{"compound": "V3W3Mo2", "space_group": "No. 71", "method": "r2SCAN+rVV10+SOC", "density of states within about 0.2 eV of the Fermi energy [states/eV per atom]": 0.530}
{"compound": "NdTlSe2 (11-20)", "space_group": "No. 166", "system": "4.2 Å slab", "method": "PBEsol+SOC", "remark": "not the ground state", "density of states within about 0.2 eV of the Fermi energy [states/eV per atom]": 1.631, "largest atomic spin magnetic moment [μB]": 2.934, "maximum on-site orbital magnetic moment (absolute value) [μB]": 1.944}
{"compound": "Zr2Ir6B (111)", "space_group": "No. 225", "system": "9.3 Å slab", "method": "r2SCAN+SOC", "density of states within about 0.2 eV of the Fermi energy [states/eV per atom]": 0.358}
{"compound": "CaAg2In (110)", "space_group": "No. 225", "system": "9.8 Å slab", "method": "r2SCAN+D3(BJ)-ATM", "density of states within about 0.2 eV of the Fermi energy [states/eV per atom]": 0.476}